DFT results

metal-ferroelectric-metal stack of (001)-oriented Pca2_1 HfO2 and Co-terminated CoSi2(001) at zero bias, 8 cation planes thick, fluorite-type CoSi2 strained to fit the film, abrupt single-domain model, polarization counted from cubic fluorite, polarized from bottom to top, with one O moved from the film's outermost layer into the electrode at the bottom interface, one per 52 Å², neutral cell | r2SCAN+rVV10 (remark: not checked against measurements; the electrode is strained by up to 5.6%) | shortest O–Co separation of the relocated O after relaxation 1.82 Å